DFT results

Q: What does DFT-PBE give for hexagonal WSi2 in P6222 (+2.4% biaxial strain in the (0001) plane)?
A: The lowest ω_opt(Γ) (< 0 if imaginary) is 136.2 cm-1.

Task: estimate the MACE-MPA-0 (machine-learned potential) result for ordered Sn0.375Si0.625 in P-43m (+2.4% uniaxial strain along [111], other dimensions held).
Answer: lowest ω_opt(Γ) (< 0 if imaginary) 80.24 cm-1

Q: What does MACE-MPA-0+D3(BJ) (machine-learned potential) give for SnSrTi2O6 in P4mm (remark: doubtful: it relaxed to a cell whose proportions differ from the given one's by over 8%)?
A: The lowest ω_opt(Γ) (< 0 if imaginary) is -93.96 cm-1.

Task: estimate the GFN1-xTB (tight binding) result for Ni3Si in Pm-3m.
Answer: lowest ω_opt(Γ) (< 0 if imaginary) -43.29 cm-1

Task: estimate the EAM (force field) result for FePt2 in I4/mmm (on the lattice of FeNi2).
Answer: lowest ω_opt(Γ) (< 0 if imaginary) 111.0 cm-1

Q: What does MACE-MPA-0 (machine-learned potential) give for TaNiAl2 in I-4m2?
A: The lowest ω_opt(Γ) (< 0 if imaginary) is 111.1 cm-1.

Task: estimate the SevenNet-l3i5+D3(BJ) (machine-learned potential) result for Na3HfF8 in Cmcm.
Answer: lowest ω_opt(Γ) (< 0 if imaginary) 25.62 cm-1

Task: estimate the PET-MAD-S 1.6 (machine-learned potential) result for dhcp Al in P63/mmc (+0.75% shear strain between [1-100] and [11-20]).
Answer: lowest ω_opt(Γ) (< 0 if imaginary) 90.61 cm-1

Q: What does DFT (LDA) give for a 2D sheet of Mo3S4Se2?
A: The lowest ω_opt(Γ) (< 0 if imaginary) is 113.6 cm-1.

Q: What does DFT-PBEsol give for ordered AlTa0.5Nb0.5O4 in Cm?
A: The lowest ω_opt(Γ) (< 0 if imaginary) is 106.5 cm-1.

Task: estimate the PET-OMAD-S (machine-learned potential) result for PbGeSiN4 in I212121.
Answer: lowest ω_opt(Γ) (< 0 if imaginary) 68.08 cm-1

Task: estimate the optB88-vdW result for rock-salt AgF in Fm-3m (+2.4% uniaxial strain along [001], other dimensions held) (remark: doubtful).
Answer: lowest ω_opt(Γ) (< 0 if imaginary) 132.5 cm-1

Q: What does PET-MAD-S 1.6 (machine-learned potential) give for cubic Ag2O (+0.75% uniaxial strain along [110])?
A: The lowest ω_opt(Γ) (< 0 if imaginary) is 39.24 cm-1.

Q: What does DFT (LDA) give for ordered In0.25Ga0.25Al0.5N in I-4?
A: The lowest ω_opt(Γ) (< 0 if imaginary) is 179.1 cm-1, the average ε∞ is 5.510, the long-wavelength index of refraction (isotropic average) is 2.347 and the birefringence (ne − no) is -0.018.

Task: estimate the CHGNet 0.3.0 (machine-learned potential) result for BaPd2P2 in P4/mmm (at 2 GPa).
Answer: lowest ω_opt(Γ) (< 0 if imaginary) -95.16 cm-1

Q: What does SevenNet-l3i5+D3(BJ) (machine-learned potential) give for ZnAl2SnO6 in P-3m1 (-1% biaxial strain in the (0001) plane)?
A: The lowest ω_opt(Γ) (< 0 if imaginary) is 54.84 cm-1.

Task: estimate the MACE-MPA-0 (machine-learned potential) result for TiSiO4 in I-4.
Answer: lowest ω_opt(Γ) (< 0 if imaginary) 76.98 cm-1

Task: estimate the PET-OMAD-S (machine-learned potential) result for Ga2PSb in P-4m2 (+3% biaxial strain in the (001) plane, other dimensions held).
Answer: lowest ω_opt(Γ) (< 0 if imaginary) 77.22 cm-1

Q: What does DFT-PBEsol give for a sheet of WTe2 (+1.6% uniaxial strain in its plane, at right angles to a shortest lattice vector)?
A: The lowest ω_opt(Γ) (< 0 if imaginary) is 121.7 cm-1.

Task: estimate the DFT-PBE result for wurtzite GaP in P63mc (+1.2% uniaxial strain along [11-20]).
Answer: lowest ω_opt(Γ) (< 0 if imaginary) 76.70 cm-1

Task: estimate the DFT-PBEsol result for B1 VC (-1% biaxial strain in the (001) plane).
Answer: lowest ω_opt(Γ) (< 0 if imaginary) 560.0 cm-1

Q: What does DFT-PBEsol give for HfGeO4 in P4/nbm?
A: The lowest ω_opt(Γ) (< 0 if imaginary) is 124.0 cm-1.

Q: What does DFT-PBEsol give for Sn3SeTe2 in P-3m1 (-1.2% biaxial strain in the (0001) plane)?
A: The lowest ω_opt(Γ) (< 0 if imaginary) is 22.48 cm-1.

Task: estimate the DFT-PBE result for Ni2FeMo in P4/mmm.
Answer: lowest ω_opt(Γ) (< 0 if imaginary) 136.3 cm-1